Calculated properties

HSE06 predicts that the Ga vacancy in β-gallium oxide (#12) (charge 0, spin 1/2, on the Ga site with 4 O at a mean 1.84 Å, about C1 symmetry, nucleus: Ga with 6 O at 1.92 to 2.20 Å, 2.2 Å from the atom with the most spin) (remark: this charge is never the stable one; the isotropic part lacks core polarization) has a principal ⁶⁹Ga hyperfine value (smallest in size) of -16.7 MHz, a principal ⁶⁹Ga hyperfine value (middle in size) of -18.6 MHz and a principal ⁶⁹Ga hyperfine value (largest in size) of -18.6 MHz.

HSE06 predicts that a Ti interstitial in α-gallium nitride (charge +1, spin 3/2, about C3v symmetry, nucleus: Ga with 4 N at 1.95 to 1.96 Å, 3.8 Å from the atom with the most spin, mean of 3 alike) (remark: the ground state is unsure; the isotropic part lacks core polarization) has a principal ⁶⁹Ga hyperfine value (smallest in size) of 17.1 MHz, a principal ⁶⁹Ga hyperfine value (middle in size) of 17.4 MHz and a principal ⁶⁹Ga hyperfine value (largest in size) of 19.3 MHz.

HSE06 gives substitutional Mn on the Ga site in monoclinic IGZO (InGaZnO₄) (#10) (Ga and Zn ordered in rows, charge +1, spin 3/2, about Cs symmetry, nucleus: Ga with 4 O at 1.88 to 1.90 Å, 3.15 Å from the atom with the most spin) (remark: the isotropic part lacks core polarization) a principal ⁶⁹Ga hyperfine value (smallest in size) of 11.7 MHz, a principal ⁶⁹Ga hyperfine value (middle in size) of 12.0 MHz and a principal ⁶⁹Ga hyperfine value (largest in size) of 15.2 MHz.